First-principles data

m-HfO2, oxygen divacancy (V(O)–V(O)), charge -1, spin 1/2, on the O site with 4 Hf at a mean 2.20 Å and the O site with 4 Hf at a mean 2.20 Å, about Ci symmetry, nucleus: Hf with 7 O at 2.02 to 2.25 Å, 3.91 Å from the atom with the most spin, mean of 2 alike; r2SCAN on HSE06 geometries (remark: hardly checked against measurements for such a metal; the orbital term is left out, and may be large; the isotropic part lacks core polarization); isotropic hyperfine coupling constant of ¹⁷⁷Hf: 3.83 MHz; ¹⁷⁷Hf anisotropic hyperfine parameter b (A∥ = a + 2b): 0.13 MHz
InGaZnO4 in a low-density amorphous state at 4.75 g/cm³, Ga atom (neighbours O at 1.83, 1.85, 1.85 and 1.85 Å; nearest metal Zn at 2.89 Å), defect-free, melt-quenched sample 2; HSE06 ΔSCF on r2SCAN geometries (remark: not checked against measurements; a learned potential made the glass); Ga 2p XPS binding energy shift vs. the mean over Ga atoms in the defect-free film: -0.13 eV
V_O in a-In-Ga-Zn-O (In:Ga:Zn = 4:1:1), 4-site average, 3 In + 1 Zn around O; hybrid DFT (HSE06) (remark: a learned potential made the glass; probably too shallow; leaves out levels buried in the valence band; some of its traps are shallow in r2SCAN, and may ionise in a larger cell); filled KS defect level referenced to the conduction-band minimum, charge 0: -0.56 eV
alpha-quartz SiO2 in P3221, Ge on Si's site next to interstitial O, charge +1, spin 1/2, about C1 symmetry, nucleus: O with 2 Si at 1.59 to 1.63 Å, 3.17 Å from the atom with the most spin; hybrid DFT (HSE06); ¹⁷O hyperfine coupling (Axx + Ayy + Azz)/3: -6.83 MHz; ¹⁷O dipolar hyperfine coupling T (A∥ = a_iso + 2T): -4.18 MHz; ¹⁷O quadrupole coupling constant: -4.94 MHz; EFG asymmetry (Vxx − Vyy)/Vzz: 0.25; Voronoi spin population of the atom: 0.021 electrons; s-orbital spin population in the atom's PAW sphere: 0.001 electrons
gaseous tBuNHNH2, name: tert-butylhydrazine; ωB97X-D3(BJ); Hirshfeld charge on each CH3 group: 0.00 e; Hirshfeld charge on the C atom not bonded to H: 0.02 e; Hirshfeld charge of the NH group: -0.06 e; Hirshfeld charge of the NH2 group: 0.02 e
orthorhombic (oIII, Pca2_1) Hf0.5Zr0.5O2 with 1.56% of its oxygen sites left vacant without charge compensation, (001)-oriented film at -2% epitaxial strain, biaxial, one Hf16Zr16O63 special quasirandom structure, uniform switching in which polar layers become spacers and vice versa; DFT-PBEsol (remark: not checked against measurements); barrier height for polarization switching: 58.7 meV per formula unit; reaction energy of polarization switching, E_final − E_initial, without dopant rearrangement: 6.0 meV per formula unit; switched charge density along c divided by two (Ps): 60.9 μC cm⁻²
otherwise clean Si(001)-(2×1) with all first-layer atoms being Ge, reaction Cl* + H* → HCl(g) (recombinative desorption) at the two atoms of one dimer (Ge-Cl and Ge-H), slab model with a 2.36 nm² lateral cell; transition-state theory on RPBE//r2SCAN+rVV10 (remark: r2SCAN+rVV10 missed its lab check on barriers; the products lie above the transition state); log10 k (k in s⁻¹) at 400 °C: 2.7; log10 k (k in s⁻¹) at 600 °C: 5.1; log10 k (k in s⁻¹) at 800 °C: 6.6; log10 k (k in s⁻¹) at 1000 °C: 7.7
gas-phase reaction TeMe2 → TeMe + Me; a collision-limit estimate on ωB97M-V//PBE0-D3(BJ) (remark: not checked against measurements; spin-orbit coupling is treated only roughly); log₁₀ of the upper-bound high-pressure-limit rate coefficient in s⁻¹ at 200 °C: -6.3; log₁₀ of the upper-bound high-pressure-limit rate coefficient in s⁻¹ at 300 °C: -2.1; log₁₀ of the upper-bound high-pressure-limit rate coefficient in s⁻¹ at 400 °C: 0.8
gaseous FeI(CO)2, name: dicarbonyliodoiron; B2GP-PLYP-D3(BJ)//ωB97X-D3(BJ); ΔE_elec (doublet − quartet): -0.01 eV
gaseous GeMe3(Me-amd)⁺, doublet, cation of: (N,N'-dimethylacetamidinato)trimethylgermane; ωB97X-D3(BJ); vibrational zero-point energy: 6.591 eV
P at the Σ9 (114)[1-10] symmetric tilt boundary in body-centred cubic Mo, on Mo sites, solute coverage 2.37 atoms/nm²; PBEsol + Landauer transport (remark: the same calculation in r2SCAN missed its lab check on pure metals' clean boundaries; the functionals differ widely on the added resistance; may not be converged); change in specific resistance relative to the clean grain boundary: -0.005 fΩ m²; Sharvin-corrected specific resistance: 0.834 fΩ m²; 1 − T̄ (T̄ = mean electron transmission probability): 51.4 %; Landauer–Büttiker conductance per unit area: 0.6161 ×10¹⁵ S/m²
the reaction NbF* → Nb* + F* on Si-terminated NbSi2(10-12); RPBE//rev-vdW-DF2 (remark: this method puts whole depositions too far uphill; the surface itself rearranges); surface reaction energy ΔE, each adsorbate in its own cell: 1.08 eV
T-phase (P42/nmc) ZrO2 (100) film with 8 layers of metal ions and vacuum on both sides, Miller indices based on a 3.6 × 3.6 × 5.2 Å unit cell, each surface carrying 1 extra O in peroxide form per 37 Å² cell; one-shot HSE06 on r2SCAN+rVV10 orbitals and geometries (remark: not checked against measurements); relative energy of the parent bulk polymorph, referenced to bulk monoclinic P21/c: 96.6 meV per cation
hexagonal La2O3 in P-3m1, diffusion of interstitial Ga, path: the lowest for long-range travel within one plane, charge +1; DFT (r2SCAN) (remark: a rival form or path lies close; not checked against measurements); activation volume for migration (positive when the barrier increases with pressure): 15.2 Å3; slope of migration energy vs. tensile biaxial strain in the (001) plane: -93 meV/%; min. dE_m/dε over orientations (uniaxial stress ∥ [100], tensile ε > 0): -51 meV/%; max. dE_m/dε over orientations (uniaxial stress ∥ [100], tensile ε > 0): 48 meV/%
CH2C(ads) → CH2(ads) + C(ads) on Ru(10-15); RPBE//rev-vdW-DF2; activation energy from the adsorbed reactant: 1.28 eV
CuAl2 in I4/mcm, freestanding 0.8-nm-thick (100)-oriented thin film, 8-layer slab, Al-terminated on both sides, outermost Al–Al interlayer spacing 1.09 Å before relaxation, ordered F adlayer on the top surface at 3.5 atoms/nm²; PBEsol on rescaled r2SCAN geometries; density of states at the Fermi energy per conductor atom: 0.322 states/(eV atom)
polar orthorhombic (Pca21) Hf0.5Zr0.5O2 with Sm on 6.25% of the cation sites and compensating vacancies on 1.56% of the O sites, stress-free, one quasi-random Hf15Zr15Sm2O63 cell, uniform polarization reversal with oxygen crossing the cation planes, through Pbcm; HSE06 on r2SCAN+rVV10 geometries (remark: not checked against measurements); barrier height for polarization switching: 169.0 meV per formula unit
bare RuAl(110) surface, C atom (in C4H4S; bonded to H and 2 C, and to Ru of the surface) of reacted thiophene (rearranged), surface coverage 1.00 nm⁻²; PBEsol ΔSCF on r2SCAN+rVV10 geometries (remark: its lab check passed, but had no case like this; other products may be lower); BE(C 1s) relative to the Fermi edge with single-line experimental calibration: 284.46 eV
TiCl3 adsorbate on a Si/Ti-terminated (131) slab of C54-type TiSi2 (bulk axes a < b < c); rev-vdW-DF2; shortest Ti-Si distance (adsorbate Ti, surface Si): 2.59 Å; shortest bond between an Ti atom of the adsorbate and an Ti atom of the surface: 3.16 Å; shortest Cl-Ti distance (adsorbate Cl, surface Ti): 2.38 Å; max. Ti-Cl bond length (adsorbate): 2.38 Å
the reaction CH2NCH* → CH2N* + CH* on Mo/Si-terminated tetragonal MoSi2(110); harmonic transition-state theory on r2SCAN+rVV10//rev-vdW-DF2 (remark: the same calculation in rev-vdW-DF2 missed its lab check on barriers); decadic logarithm of the forward rate coefficient in s⁻¹ at 200 °C: 3.4; decadic logarithm of the forward rate coefficient in s⁻¹ at 300 °C: 5.2; decadic logarithm of the forward rate coefficient in s⁻¹ at 400 °C: 6.5; base-10 logarithm of the per-site reverse rate constant in s⁻¹ at 300 °C and unit coverages: -8.5
Si solute at the Σ5(210)[001] STGB in fcc Rh, Γ = 1/0.81 atoms/nm²; RPBE (remark: the same calculation in r2SCAN missed its lab check); segregation energy at the most stable site, relative to a substitutional site in bulk Rh (negative = favorable segregation): -0.88 eV
reaction [Pb(C3H4N2)(H2O)3]²⁺ ⇌ [Pb(C3H4N2)(OH)(H2O)2]⁺ + H⁺ in aqueous solution, ligand, in any protonation state: imidazole; LC-ωPBE-D3(BJ)/SMD//B3LYP-D4 with no outer waters and a literature proton hydration energy (remark: the same calculation in ωB97M-V/SMD missed its lab check; the method's mean absolute error on like measurements is 4.1 log units); acid dissociation exponent at 25 °C: 8.8
polar orthorhombic (Pca21) ZrO2 with Ce on 6.25% of the cation sites, (001) film at -3% biaxial strain, one quasi-random Zr30Ce2O64 cell, uniform polarization reversal with oxygen crossing the cation planes, through Pbcm; r2SCAN+rVV10; cell volume per cation at the saddle point: 32.93 Å3; calculated VBM–CBM gap (at the transition state): 2.37 eV
amorphous Si3N4 with 4.3 NH2 and 4.3 NH per nm², reaction N-H* + Mo(NtBu)2(NMe2)2 → N-Mo(NtBu)2(NMe2)* + HNMe2 (Mo(NtBu)2(NMe2)2 = bis(tert-butylimido)bis(dimethylamido)molybdenum) at a full inhibitor layer of butanal (bound by butanal → C4H8O*; 0.9 per nm²), 1.16 nm² cell, gas at 10 Pa; transition-state theory on r2SCAN+rVV10 (remark: not checked against measurements; crowded by its periodic images; its edge-sharing tetrahedra may be unusually reactive; one patch of a glass that a learned potential made; the slab has a lower form; with estimated vibrations); lg(r_net / s⁻¹) per site, competing pathways excluded, T = 150 °C: 0.1; lg(r_net / s⁻¹) per site, competing pathways excluded, T = 250 °C: -0.8; lg(r_net / s⁻¹) per site, competing pathways excluded, T = 350 °C: -1.3